Computed values

An O atom (bonded to 2 In and 2 Zn; 2.80 Å from the defect) at an O vacancy holding two H (charge +2; as one H on metal and a hydroxyl; the missing O was bonded to 2 In, 1 Ga and 1 Zn; nearest metals Ga at 1.9 Å, Zn at 2.1 Å, In at 2.3 Å, In at 2.5 Å and Zn at 3.3 Å) in InGaZnO$_4$ (amorphous, quench rate = 3 K/ps) was studied in LAK on r2SCAN geometries (remark: such values missed their lab check; a learned potential made the glass), where its ¹⁷O quadrupole coupling constant (C_Q) equals -1.86 MHz.